Computed values

## MgZnTe2 (Pm)
HSE06 results
heat of formation: -0.81 eV atom⁻¹

## NaScPb2O6 (R3, no. 146), neutral Pb vacancy (VPb) (site 1 of 2), 30-atom cell
LDA results
calculated largest energy gap near the Fermi level: 0.486 eV
calculated E_LUMO − E_HOMO: 0.000 eV

## W2TiVO8 (Pmm2, no. 25), neutral W vacancy (Vac_{W}) (site 2 of 2), 24-atom cell
r2SCAN results
largest local magnetic moment (spin contribution): 0.758 μB

## Ti2Co3Al2 (R3m, no. 160)
PBEsol results
heat of formation: -0.15 eV atom⁻¹

## Ge3N4 (P31c), Nb substituting for Ge (site 2 of 2), 1 in 12
PBEsol results
net spin magnetic moment per cell: 0.944 μB
largest local magnetic moment (spin contribution): 0.389 μB

## Zr3Ir4 (R-3, no. 148)
LDA results
near-Fermi-level density of states (DOS, window half-width ≈ 0.4 eV): 0.597 states/eV per atom

## FeRh4 (I4/mmm), (001) surface, 9.2 Å film
BEEF-vdW results
remark: not the ground state; doubtful: it includes the strain energy of another functional's geometry
surface energy σ: 2.40 J/m²

## Ni8Sn2Sb (Immm, no. 71)
r2SCAN results
a: 3.681 Å
lattice parameter b: 7.289 Å
lattice parameter c: 10.97 Å
theoretical density: 9.347 g/cm^3
mean nearest-neighbour distance: 2.523 Å
separation of the closest pair of atoms: 2.520 Å

## Ga2S3 (I4_1md, no. 109), substitutional Ge impurity at the Ga site (GeGa), 6.25% Ge
LDA results
net spin magnetic moment per cell: 0.999 μB
largest local magnetic moment (spin contribution): 0.240 μB

## Sc3NiZn2 (P4/mmm, no. 123), (110)-oriented surface, 9.1 Å film
r2SCAN results
vacuum work function: 3.76 eV

## ordered Mg0.25Hg0.5Zn0.25Te (R3m, no. 160)
r2SCAN results
a: 4.552 Å
lattice parameter c: 44.54 Å

## Nb4Pt (Fmmm, no. 69)
mTASK results
near-Fermi-level density of states (DOS, window half-width ≈ 0.4 eV): 0.902 states/eV per atom

## Mg2Sc2Pt3 (R-3m, no. 166), (11-20)-oriented surface, 9.1 Å film
LDA results
vacuum work function: 3.52 eV

## MnPdNiAu (I-4m2, no. 119), substitutional Ga impurity at the Ni site (GaNi), 1 in 8
PBEsol results
remark: doubtful
near-Fermi-level density of states (DOS, window half-width ≈ 0.4 eV): 0.762 states/eV per atom
largest local magnetic moment (spin contribution): 3.741 μB
spin polarisation near the Fermi level: 1.84 %

## NiNbP2 (P6_3/mmc, no. 194), (10-10)-oriented surface, 11.6 Å film
PBEsol results
near-Fermi-level density of states (DOS, window half-width ≈ 0.2 eV): 0.581 states/eV per atom

## CaGe2O5 (P-1, no. 2)
DD-PBE0+SOC results
calculated largest energy gap near the Fermi level: 5.702 eV
calculated E_LUMO − E_HOMO: 5.702 eV

## RbAuZnS2 (Cmme, no. 67), neutral Rb vacancy (VRb), 30-atom cell, from the pure elements
PBEsol results
ΔEf: 2.72 eV

## ScTi2N2 (Immm, no. 71), (010)-oriented surface, 8.2 Å film
MS1 results
vacuum work function: 2.88 eV

## VW2GeSi5 (Fmm2)
r2SCAN results
near-Fermi-level density of states (DOS, window half-width ≈ 0.2 eV): 0.308 states/eV per atom

## CaAuIn (Pnma, no. 62), (100)-oriented surface, 14.6 Å film
r²SCAN+D4 results
near-Fermi-level density of states (DOS, window half-width ≈ 0.2 eV): 0.461 states/eV per atom

## Th2Ge (I4/mcm, no. 140)
HSE06 results
near-Fermi-level density of states (DOS, window half-width ≈ 0.2 eV): 0.490 states/eV per atom

## BaMgBiH (P3m1, no. 156), (11-20)-oriented surface, 9.6 Å film
HSE06 results
calculated E_gap: 2.02 eV

## Ta8Ru (I4/mmm, no. 139)
HISS results
near-Fermi-level density of states (DOS, window half-width ≈ 0.2 eV): 0.668 states/eV per atom

## Li2SiO3 (Cmc2_1, no. 36), (110)-oriented surface, 14.0 Å film
PBEsol results
electron affinity χ: 1.47 eV

## AuAsO3 (C2/m), (100) surface, 4.8 Å film
r2SCAN results
electron affinity χ: 5.10 eV

## SrRuRhP2 (I-4m2, no. 119), (100)-oriented surface, 5.9 Å film
HSE03 results
calculated E_gap: 0.00 eV

## Ti3PtC2 (P6_3/mmc, no. 194), neutral Pt vacancy (VPt), 48-atom cell
r²SCAN+SOC results
near-Fermi-level density of states (DOS, window half-width ≈ 0.4 eV): 0.522 states/eV per atom

## Y2PtIn, thin (110)-oriented layer, about 10 Å thick (on the ordered crystal's own axes), with Cd for the outermost In
optB86b-vdW results
near-Fermi-level density of states (DOS, window half-width ≈ 0.2 eV): 0.797 states/eV per atom

## ordered ReSe0.5Te1.5 (P-1, no. 2), neutral O interstitial (O_{i}), 36-atom cell
PBE0 results
calculated largest energy gap near the Fermi level: 1.662 eV
calculated E_LUMO − E_HOMO: 1.662 eV

## ordered Hg0.5Zn0.5Se (P-4m2, no. 115), neutral Hg-on-Se antisite (HgSe), 32-atom cell
r²SCAN0 results
calculated largest energy gap near the Fermi level: 1.417 eV
calculated E_LUMO − E_HOMO: 1.417 eV

## Ti5TaCo6 (Cmmm, no. 65), (010)-oriented surface, 6.3 Å film
PBEsol+DMFT results
maximum long-time d-shell magnetic moment in the paramagnetic phase: 0.354 μB
max. instantaneous d moment: 1.654 μB
QP mass enhancement: 1.402

## Mn3Si (Pmmn)
PBEsol results
remark: doubtful; without LO-TO splitting
ω_max(Γ): 403 1/cm